First-principles data

| formula | symmetry | case | method | formation energy of the most stable exchange antisite pair [eV] |
|---|---|---|---|---|
| tetragonal PbLa2Te4 | I-42d, no. 122 | - | r2SCAN | -0.13 |
| orthorhombic Mn5GeSi2 | Cmcm, no. 63 | elements: metals | r2SCAN | 0.05 |
| tetragonal Co14Cu | P42/mnm, no. 136 | - | r2SCAN | -0.12 |
| orthorhombic Ba2InSbTe5 | Pnma, no. 62 | - | r2SCAN | 0.92 |